Crystal, Space group, Case, Method, Surface energy γ [J/m2]
Cu2Pt (11-20) surface, "P-3m1, trigonal", slab thickness = 8.0 Å, SevenNet-l3i5 (machine-learned potential), 1.72